With DFT (r2SCAN), we obtain for an O atom (bonded to 1 In, 1 Ga and 1 Zn; 2.73 Å from the defect) at interstitial H (charge -1; as a hydroxyl; nearest metals Ga at 2.5 Å, In at 2.6 Å, Zn at 2.8 Å, In at 3.0 Å and In at 3.1 Å) in reduced-density amorphous InGaZnO$_4$ (ρ = 5.24 g cm⁻³) (remark: such values missed their lab check; a learned potential made the glass; metals trap two of the electrons, and in HSE06 such forms are almost never as stable as charge +1) a quadrupole coupling C_Q of ¹⁷O of 5.94 MHz and a field-gradient asymmetry η of 0.33.